Crystal & Symmetry & Case & Functional & Remark & Result \\
\hline
CdCaBr$_{4}$ & C2/m, monoclinic & two-dimensional structure, 2 ML & LDA & - & electron affinity 4.52 eV \\
Ti$_{2}$La$_{2}$SiO$_{9}$ & C2/m, monoclinic & neutral vacant oxygen site (Va$_{\mathrm{O}}$) (site 1 of 7), 28-site supercell, all Δμ = 0 relative to the elemental phases & SevenNet-l3i5+D3(BJ) (machine-learned potential) & - & formation energy 5.76 eV \\
TaMoSSe3 & P3m1 & neutral Mo vacancy, 24-atom cell, from the pure elements & SevenNet-l3i5 (machine-learned potential) & doubtful: it includes the strain energy of another functional's geometry & formation energy 4.16 eV \\
Pb$_{5}$Sb & R32, rhombohedral & neutral lead-on-antimony antisite (Pb$_{\mathrm{Sb}}$), in the lead-rich limit, using a cell of 24 atoms & MACE-MPA-0 (machine-learned potential) & - & formation energy 0.08 eV \\